DFT results

[MACE-MPA-0 (machine-learned potential)] CoFeSi4 (R-3m, no. 166): lowest zone-center optical phonon frequency (negative if imaginary) = 91.95 cm⁻¹
[PET-OMat-S (machine-learned potential)] GeNiPdSi (Pmn21, no. 31): lowest zone-center optical phonon frequency (negative if imaginary) = 94.70 cm⁻¹
[GGA-PBEsol] GeSi4Sn (Imm2, no. 44): lowest zone-center optical phonon frequency (negative if imaginary) = 71.69 cm⁻¹
[MACE-MPA-0 (machine-learned potential)] NbO7ScY2 (Cm, no. 8): lowest zone-center optical phonon frequency (negative if imaginary) = 90.19 cm⁻¹
[GGA-PBE] Ga3Sn (Cm, no. 8): lowest zone-center optical phonon frequency (negative if imaginary) = 47.97 cm⁻¹
[PET-OMat-S (machine-learned potential)] In5P3As2 (R3m): lowest zone-center optical phonon frequency (negative if imaginary) = 33.95 cm⁻¹
[PET-OMat-S (machine-learned potential)] GeMoSi3W (Amm2, no. 38): lowest zone-center optical phonon frequency (negative if imaginary) = 168.3 cm⁻¹
[PET-OMat-S (machine-learned potential)] N3TaW2 (P-6m2, no. 187): lowest zone-center optical phonon frequency (negative if imaginary) = 76.96 cm⁻¹